Computed values

In experiments on CeO2 (Fm-3m), the bulk modulus is 230 GPa (cerianite, powder, isothermal, K' assumed 4, diamond anvil cell XRD). According to DFT-PBE, ceria (CeO2) has an incompressibility of 174 GPa. At the DFT-PBE level, ordered In0.25Al0.75P (space group P3m1, No. 156) ((11-20) in-plane biaxial strain of +3%) shows a cell parameter a of 4.036 Å, a lattice constant c of 13.43 Å, a theoretical density of 2.869 g/cm³, a nearest-neighbor distance averaged over all atoms of 2.442 Å, a min. P–1NN distance of 2.428 Å and a maximum first-shell P–neighbour separation r_max of 2.635 Å. At the DFT-PBE level, CoAuGeSi (space group Pmn21, No. 31) (-3.6% biaxial strain parallel to (010), zero out-of-plane strain) shows a DOS within ~0.2 eV of EF of 0.340 states/eV per atom. At the DFT (r2SCAN) level, Ba2SrV2O7 (space group I4/mmm) shows a net spin moment of 0.0 Bohr magnetons per atom.